Simulation summary

Crystal; Space group; Theory; Remark; Result; lab value
MgGeSi2P4; I-4; PBEsol; -; "density ρ 2.870 g/cm3; average nearest-neighbor distance 2.319 Å; cell parameter a 5.888 Å; lattice constant c 9.246 Å; average nearest-neighbor distance at the 2-coordinate P site 2.254 Å"; -
Al2Cu3Pt3; R-3m, rhombohedral; PBE; -; "density ρ 11.63 g/cm3; average nearest-neighbor distance 2.529 Å; cell parameter a 4.248 Å; lattice constant c 22.75 Å; average distance from the Pt site to the atoms in its nearest-neighbour shell 2.884 Å"; -
ZrSiO4; P-4m2, tetragonal; PBEsol; -; "density ρ 5.067 g/cm3; average nearest-neighbor distance 1.887 Å; cell parameter a 3.324 Å; lattice constant c 5.437 Å; average nearest-neighbor distance at the 4-coordinate Si site 1.822 Å"; ZrSiO4 (zircon, I41/amd): density 4670 kg/m³
PbZnS2; I4/mcm; r2SCAN; -; "density ρ 6.642 g/cm3; average nearest-neighbor distance 2.568 Å; cell parameter a 7.198 Å; lattice constant c 6.498 Å; average nearest-neighbor distance at the 2-coordinate S site 2.383 Å"; -
NbTiAl10; P312; PBEsol; -; "density ρ 3.543 g/cm3; average nearest-neighbor distance 2.794 Å; cell parameter a 4.963 Å; lattice constant c 9.021 Å; average nearest-neighbor distance at the 12-coordinate Ti site 2.829 Å"; -
Pb3CoS4; Cmmm, orthorhombic; PBEsol; not the ground state; "density ρ 7.615 g/cm3; average nearest-neighbor distance 2.652 Å; cell parameter a 7.928 Å; unit cell dimension b 11.15 Å; lattice constant c 3.990 Å; average nearest-neighbor distance at the 6-coordinate Co site 2.548 Å"; -
Pt7Cu; Fm-3m, cubic; PBEsol; -; "density ρ 20.34 g/cm3; average nearest-neighbor distance 2.742 Å; cell parameter a 7.757 Å; average nearest-neighbor distance at the 12-coordinate Cu site 2.742 Å"; density 19.958 g/cm³ (kitagohaite, Ca7Ge type, calculated from X-ray cell), a = 7.789 Å (kitagohaite, Ca7Ge type, powder XRD)
TiN; P6_3/mmc, hexagonal; PBEsol; -; "density ρ 5.328 g/cm3; average nearest-neighbor distance 2.131 Å; cell parameter a 2.943 Å; lattice constant c 5.143 Å; average nearest-neighbor distance at the 6-coordinate Ti site 2.131 Å"; TiN (cubic (fcc), Fm-3m): density 5.4 g/cm³
HfZrH4; C2/m, monoclinic; PBE; -; "density ρ 8.469 g/cm3; average nearest-neighbor distance 2.048 Å; cell parameter a 5.581 Å; unit cell dimension b 3.512 Å; lattice constant c 5.602 Å; lattice parameter β (conventional cell) 102.2 degrees"; -
ScGaIn2P4; P3m1, trigonal; PBEsol; -; "density ρ 4.030 g/cm3; average nearest-neighbor distance 2.474 Å; cell parameter a 4.066 Å; lattice constant c 13.47 Å; average nearest-neighbor distance at the 4-coordinate P site 2.503 Å"; -
MgAl; Fd-3m; r2SCAN; -; "density ρ 2.272 g/cm3; average nearest-neighbor distance 2.899 Å; cell parameter a 6.694 Å; average nearest-neighbor distance at the 8-coordinate Mg site 2.899 Å"; -
VAlCs4P4; I222, orthorhombic; LDA; -; "density ρ 3.942 g/cm3; average nearest-neighbor distance 2.709 Å; cell parameter a 5.970 Å; unit cell dimension b 7.480 Å; lattice constant c 13.84 Å; average nearest-neighbor distance at the 4-coordinate Al site 2.379 Å"; -
Pd3FeMn2; Pmmm, orthorhombic; PBEsol; not the ground state; "density ρ 9.639 g/cm3; average nearest-neighbor distance 2.655 Å; cell parameter a 2.800 Å; unit cell dimension b 3.566 Å; lattice constant c 8.367 Å; average nearest-neighbor distance at the 12-coordinate Pd site 2.706 Å"; -
GaInNSb; Cm, monoclinic; rVV10; -; "density ρ 6.148 g/cm3; average nearest-neighbor distance 2.234 Å; cell parameter a 17.80 Å; unit cell dimension b 3.343 Å; lattice constant c 5.919 Å; lattice parameter β (conventional cell) 100.6 degrees"; -
Hf2Ag; Cmmm; PBE; -; "density ρ 12.54 g/cm3; average nearest-neighbor distance 3.023 Å; cell parameter a 4.314 Å; unit cell dimension b 13.09 Å; lattice constant c 4.361 Å"; -
VWSe4; P-6m2; PBE+D3(BJ); -; "density ρ 7.797 g/cm3; average nearest-neighbor distance 2.507 Å; cell parameter a 3.285 Å; lattice constant c 12.55 Å; average nearest-neighbor distance at the 6-coordinate V site 2.478 Å"; -